Simulation summary

DFT-r2SCAN gives Nb₅Fe(100) (space group Cmmm) (9.1 Å film) a net magnetic moment μ of 0.18 Bohr magnetons per atom.
DFT-PBEsol gives a (110) film of Ir₂Co₂NiAl₅ (about 8 Å thick ({101} on the underlying tetragonal axes), with Pt for the outermost Al) a net magnetic moment μ of 0.14 Bohr magnetons per atom.
DFT-r2SCAN gives Mn₃PtNi₄ (space group Cmmm) a net magnetic moment μ of 1.77 Bohr magnetons per atom.
DFT-PBEsol gives MnFeB₂(010) (space group Amm2) (8.7 Å film) a net magnetic moment μ of 0.85 Bohr magnetons per atom.